Computed values

Task: estimate the r²SCAN+rVV10 result for Sr₃Sc₂Bi₄ (C2/m).
Answer: mean atoms-in-molecules (AIM) basin volume for Sr 22.3 Å³, mean atoms-in-molecules (AIM) basin volume for Sc 14.7 Å³ and mean atoms-in-molecules (AIM) basin volume for Bi 55.0 Å³

Q: What does r²SCAN+U give for MgZnNiF₆ (P3̄1c)?
A: The mean atoms-in-molecules (AIM) basin volume for Mg is 4.4 Å³, the mean atoms-in-molecules (AIM) basin volume for Zn is 8.5 Å³, the mean atoms-in-molecules (AIM) basin volume for Ni is 9.0 Å³ and the mean atoms-in-molecules (AIM) basin volume for F is 12.7 Å³.

Task: estimate the r²SCAN result for BaAlH₄I (C2/m).
Answer: mean atoms-in-molecules (AIM) basin volume for Ba 27.8 Å³, mean atoms-in-molecules (AIM) basin volume for Al 6.0 Å³, mean atoms-in-molecules (AIM) basin volume for H 13.5 Å³ and mean atoms-in-molecules (AIM) basin volume for I 52.6 Å³

Task: estimate the r²SCAN result for Mg₂MnPt₉ (P4/mmm).
Answer: mean atoms-in-molecules (AIM) basin volume for Mg 4.9 Å³, mean atoms-in-molecules (AIM) basin volume for Mn 9.5 Å³ and mean atoms-in-molecules (AIM) basin volume for Pt 18.0 Å³

Q: What does r²SCAN give for Ti₈CO₃ (C2/m)?
A: The mean atoms-in-molecules (AIM) basin volume for Ti is 13.1 Å³, the mean atoms-in-molecules (AIM) basin volume for C is 12.8 Å³ and the mean atoms-in-molecules (AIM) basin volume for O is 10.3 Å³.

Task: estimate the r²SCAN+U result for KTi(SO₄)₂·H₂O (P2₁/m).
Answer: mean atoms-in-molecules (AIM) basin volume for K 19.1 Å³, mean atoms-in-molecules (AIM) basin volume for Ti 8.2 Å³, mean atoms-in-molecules (AIM) basin volume for H 1.8 Å³, mean atoms-in-molecules (AIM) basin volume for S 3.5 Å³ and mean atoms-in-molecules (AIM) basin volume for O 15.5 Å³

Task: estimate the r²SCAN result for LiAgF₄ (C2/c).
Answer: mean atoms-in-molecules (AIM) basin volume for Li 3.0 Å³, mean atoms-in-molecules (AIM) basin volume for Ag 13.7 Å³ and mean atoms-in-molecules (AIM) basin volume for F 13.8 Å³

Q: What does r²SCAN give for Cu₄Zn₄Ga (I4/mmm)?
A: The mean atoms-in-molecules (AIM) basin volume for Cu is 12.6 Å³, the mean atoms-in-molecules (AIM) basin volume for Zn is 12.6 Å³ and the mean atoms-in-molecules (AIM) basin volume for Ga is 14.5 Å³.

Q: What does r²SCAN+U give for KLaPuBr₆ (P3̄1c)?
A: The mean atoms-in-molecules (AIM) basin volume for K is 23.4 Å³, the mean atoms-in-molecules (AIM) basin volume for La is 22.2 Å³, the mean atoms-in-molecules (AIM) basin volume for Pu is 25.1 Å³ and the mean atoms-in-molecules (AIM) basin volume for Br is 45.6 Å³.

Q: What does r²SCAN give for Ti13Ge3 (Pmm2)?
A: The mean atoms-in-molecules (AIM) basin volume for Ti is 14.7 Å³ and the mean atoms-in-molecules (AIM) basin volume for Ge is 23.9 Å³.

Task: estimate the r²SCAN result for LaY2Ru2 (P4/mbm).
Answer: mean atoms-in-molecules (AIM) basin volume for La 25.0 Å³, mean atoms-in-molecules (AIM) basin volume for Y 15.9 Å³ and mean atoms-in-molecules (AIM) basin volume for Ru 29.1 Å³

Task: estimate the r²SCAN result for Ce₃NiPt₂InSn₂ (Amm2).
Answer: mean atoms-in-molecules (AIM) basin volume for Ce 20.5 Å³, mean atoms-in-molecules (AIM) basin volume for Ni 16.8 Å³, mean atoms-in-molecules (AIM) basin volume for Pt 26.8 Å³, mean atoms-in-molecules (AIM) basin volume for In 22.4 Å³ and mean atoms-in-molecules (AIM) basin volume for Sn 24.1 Å³